{"compound": "gamma-MoC", "space_group": "P-6m2, #187", "system": "+0.75% shear strain between [1-100] and [11-20]", "method": "PET-OMAD-S (machine-learned potential)", "softest optical mode frequency at q = 0 (negative if unstable) [cm-1]": 578.6}
{"compound": "tetragonal TaCo2Al", "space_group": "P4/mmm, #123", "method": "DFT (PBE)", "softest optical mode frequency at q = 0 (negative if unstable) [cm-1]": 139.2}
{"compound": "wurtzite CdS", "space_group": "P63mc", "method": "DFT (PBE)", "softest optical mode frequency at q = 0 (negative if unstable) [cm-1]": 42.60}
{"compound": "monoclinic GeSi2O6", "space_group": "C2, #5", "system": "+2% uniaxial strain along [001], other dimensions held", "method": "DFT (PBE)", "softest optical mode frequency at q = 0 (negative if unstable) [cm-1]": 110.9}
{"compound": "BSb", "system": "two-dimensional structure", "method": "PBE+D3(BJ)", "softest optical mode frequency at q = 0 (negative if unstable) [cm-1]": 99.52}
{"compound": "tetragonal WSe3", "space_group": "P4/nmm, #129", "method": "PET-MAD-S 1.6 (machine-learned potential)", "softest optical mode frequency at q = 0 (negative if unstable) [cm-1]": -41.27}
{"compound": "trigonal GaAlSb2", "space_group": "P3m1, #156", "system": "-4.5% biaxial strain in the (11-20) plane, other dimensions held", "method": "PET-OMat-S (machine-learned potential)", "softest optical mode frequency at q = 0 (negative if unstable) [cm-1]": 28.20}
{"compound": "rhombohedral AgScPBr", "space_group": "R3m, #160", "system": "on the lattice of KScPBr", "method": "DFT (PBE)", "softest optical mode frequency at q = 0 (negative if unstable) [cm-1]": 72.74, "one-third of the trace of the high-frequency dielectric tensor": 7.577, "static refractive index n(0) averaged over directions": 2.753}
{"compound": "Ruddlesden-Popper Ba2PbO4", "system": "at 20 GPa", "method": "DFT (PBE)", "softest optical mode frequency at q = 0 (negative if unstable) [cm-1]": 101.6}
{"compound": "monoclinic ScGaAl2N4", "space_group": "Cm, #8", "system": "+1.6% biaxial strain in the (010) plane", "method": "DFT (PBE)", "softest optical mode frequency at q = 0 (negative if unstable) [cm-1]": 169.5, "one-third of the trace of the high-frequency dielectric tensor": 5.630, "static refractive index n(0) averaged over directions": 2.373}
{"compound": "SnSi5", "space_group": "P3m1", "method": "GFN1-xTB (tight binding)", "softest optical mode frequency at q = 0 (negative if unstable) [cm-1]": 51.01}
{"compound": "rhombohedral In2TeSe", "space_group": "R3m, #160", "method": "PBE+D3(BJ)", "softest optical mode frequency at q = 0 (negative if unstable) [cm-1]": 35.78}